DFT results

gas-phase dissociative ionization e⁻ + GaH3(NMe3) → GaH2(NMe3)⁺ + H + 2 e⁻; CCSD(T)//ωB97X-D3(BJ) (remark: not checked against measurements); thermochemical threshold energy at 0 K: 8.89 eV
Au (space group Fm-3m), freestanding nanowire (growth direction [111], diameter 0.56 nm), 10 atoms in one repeat length; RPBE on rescaled r2SCAN geometries (remark: this method missed its lab check on elements' work functions; partly reconstructed from the ideal cut); work function: 5.01 eV
gaseous MoBr(CO), name: bromo(carbonyl)molybdenum; binary-encounter-Bethe (BEB) theory on Hartree-Fock orbitals with an ωB97M-V threshold (remark: not checked against measurements; Hartree-Fock's electronic state may differ from DFT's); total electron-impact ionization cross section at 10 eV: 0.287 Å²; total electron-impact ionization cross section at 12 eV: 1.21 Å²; total electron-impact ionization cross section at 15 eV: 3.19 Å²; total electron-impact ionization cross section at 20 eV: 5.76 Å²; total electron-impact ionization cross section at 30 eV: 9.11 Å²; total electron-impact ionization cross section at 50 eV: 11.5 Å²
dissociation of Al(CH3)3* into Al(CH3)2* and CH3* on the Mo(110) surface precovered with CH3 at 7.1 nm⁻², surface cell area 1.12 nm²; harmonic transition-state theory on RPBE//rev-vdW-DF2 (remark: the layer rearranges into a higher form than its reference, and a lower one may exist; getting through the layer probably has a higher barrier; may be too fast, as any rise to the separated fragments isn't counted); log10 of the reaction probability per collision from the gas (300 °C, if the layer doesn't block it): -26.7
interstitial H in amorphous InGaZnO4 of low density (4.75 g/cm³), mean over sites; r2SCAN + transition-state theory (remark: a learned potential made the glass; not checked against measurements); log10 of the lowest-barrier hop's rate per second (charge +1, the proton moves to another O, at 100 °C): 4.2; log10 of the lowest-barrier hop's rate per second (charge +1, the proton moves to another O, at 250 °C): 6.5; log10 of the lowest-barrier hop's rate per second (charge +1, the proton moves to another O, at 400 °C): 7.9
the reaction CCHCH(O)CH2CC* + O* → CCCH2CH(O)CC* + OH* on W(110); r2SCAN+rVV10//rev-vdW-DF2 (remark: the same calculation in rev-vdW-DF2 missed its lab check); activation barrier from the separately adsorbed reactants: 2.04 eV
amorphous SiO2 with 4.1 OH per nm², reaction O-H* + AlMe2(OiPr) → O-AlMe(OiPr)* + CH4 (AlMe2(OiPr) = isopropoxodimethylaluminium) at a full inhibitor layer of acetic acid (bound by AcOH + OH* → C2H3O2* + H2O; 3.4 per nm²), 1.45 nm² cell; HSE06-D3(BJ)//r2SCAN+rVV10 (remark: not checked against measurements; one patch of a glass that a learned potential made; the slab has a lower form); reaction energy (from the separated reactants to the adsorbed products): -2.52 eV
abstraction reaction ScBr3 + SiH3 → ScBr2 + SiH3Br in the gas phase; ωB97M-V//ωB97X-D3(BJ); Eckart tunneling factor at the highest transition state (100 °C): 1; Eckart tunneling factor at the highest transition state (200 °C): 1; Eckart tunneling factor at the highest transition state (300 °C): 1; Eckart tunneling factor at the highest transition state (400 °C): 1
a free-standing (011) film of 8 cation layers cut from monoclinic (P21/c) HfO2, with 5 H2O taken up on each face per 37 Å² cell; PBEsol on r2SCAN+rVV10 geometries (remark: not checked against measurements; some molecules are loosely bound and turn easily; sensitive to the arrangement of H); magnitude of the difference between its faces' vacuum levels: 0.02 eV
amorphous In-Ga-Zn oxide (In:Ga:Zn = 2:1:2), Ga atom (bonded to 4 O at 1.82 to 1.86 Å), defect-free, quenched sample 2; r2SCAN with semicore states (remark: such values missed their lab check; a learned potential made the glass); quadrupole coupling C_Q of ⁷¹Ga: 13.0 MHz
the aqueous cleavage of the Si-Si bond of SiH2(OH)-Si(SiH3)2GeH3 (a cluster model of SiGe) by HF2⁻, 3 further explicit waters, etchant at 1 mol/L, associative path; ωB97M-V/SMD//B3LYP-D4 (remark: this method missed its lab check); electronic energy of the fourth transition state relative to the separated reactants (H transfer): -17.3 kJ/mol; electronic energy of the product complex relative to the separated reactants: -164.0 kJ/mol
SiClN(CH3)2* dissociation to N(CH3)2* + SiCl* on NbSi2(10-12)-Si; RPBE//rev-vdW-DF2; activation barrier from the adsorbed reactant: 0.34 eV